Relaxed structures from a DFT study of the reaction Si3H8* → SiH3SiH2SiH2* + H* on Si-terminated tetragonal MoSi2(112) precovered with 4.0 PF3 per nm²

They can include metastable forms and reference structures, such as a clean host or a free molecule. Learned potentials proposed many of the starting structures, and made any amorphous part.

A slab (F15Mo24P5Si60), relaxed in rev-vdW-DF2 with the first 48 atoms held:
104
Lattice="12.8556 0 0 -3.222 9.6417 0 0 0 30" pbc="T T F"
Si 3.178 3.18 6
Si 9.606 3.18 6
Si -0.039 6.394 6
Si 6.389 6.394 6
Si 3.172 9.608 6
Si 9.6 9.608 6
Si 5.609 2.397 6.673
Si 12.036 2.397 6.673
Si 2.392 5.611 6.673
Si 8.82 5.611 6.673
Si -0.825 8.825 6.673
Si 5.603 8.825 6.673
Mo 1.581 1.583 7.321
Mo 8.009 1.583 7.321
Mo 4.793 4.797 7.321
Mo 11.22 4.797 7.321
Mo 1.576 8.011 7.321
Mo 8.004 8.011 7.321
Si 3.982 0.769 7.968
Si 10.41 0.769 7.968
Si 0.765 3.983 7.968
Si 7.193 3.983 7.968
Si 3.977 7.197 7.968
Si 10.404 7.197 7.968
Si 3.196 3.199 8.641
Si 9.624 3.199 8.641
Si -0.02 6.413 8.641
Si 6.407 6.413 8.641
Si 3.191 9.627 8.641
Si 9.619 9.627 8.641
Mo 5.597 2.385 9.289
Mo 12.024 2.385 9.289
Mo 2.38 5.599 9.289
Mo 8.808 5.599 9.289
Mo -0.836 8.813 9.289
Mo 5.591 8.813 9.289
Si 1.57 1.571 9.937
Si 7.997 1.571 9.937
Si 4.781 4.785 9.937
Si 11.209 4.785 9.937
Si 1.564 7.999 9.937
Si 7.992 7.999 9.937
Si 4 0.787 10.609
Si 10.428 0.787 10.609
Si 0.784 4.001 10.609
Si 7.212 4.001 10.609
Si 3.995 7.215 10.609
Si 10.423 7.215 10.609
Mo 12.815 0.002 11.346
Mo 9.634 3.144 11.282
Mo -0.008 6.367 11.296
Mo 6.389 6.447 11.334
Mo 3.172 9.593 11.262
Mo 3.174 3.23 11.375
Si 11.966 2.436 11.788
Si 2.345 5.682 11.776
Si -0.812 8.805 11.832
Si 5.516 8.909 11.841
Si 8.822 5.554 11.911
Si 5.628 2.37 11.996
Si 8.174 7.923 12.491
Si 1.719 1.535 12.571
Si 5.018 4.808 12.644
Si 11.231 4.751 12.706
Si 1.592 7.995 12.664
Si 7.993 1.56 12.808
Mo 4.018 0.726 13.122
Mo -2.359 7.171 13.12
Mo 7.297 3.974 13.154
Mo 10.426 0.72 13.332
Mo 0.802 4.005 13.345
Mo 3.929 7.27 13.276
Si 6.336 0.002 13.835
Si 9.644 3.151 13.856
Si -0.074 6.331 13.864
Si 6.286 7.837 13.886
Si -0.256 1.861 13.982
Si 3.013 5.084 13.957
Si 9.603 9.25 14.026
Si 3.289 2.844 14.057
Si -0.471 8.602 14.348
Si 9.189 5.447 14.453
Si 6.127 2.209 14.78
Si 6.692 5.677 14.855
P 3.701 7.409 15.604
P 10.15 0.743 15.673
P 0.598 4.043 15.691
F 2.279 7.699 16.264
F 8.823 1.235 16.377
F -0.807 4.319 16.369
F 11.135 1.66 16.533
F 4.045 6.155 16.538
F 4.496 8.453 16.492
F 0.986 2.767 16.566
F 1.42 5.075 16.576
F 7.168 9.083 16.559
P -0.769 8.484 16.714
P 7.899 5.706 16.795
F 8.947 6.793 17.29
F -2.059 9.194 17.253
F 8.503 4.358 17.354
F -0.808 7.155 17.543
F 0.312 9.286 17.507
F 6.897 5.962 18.007
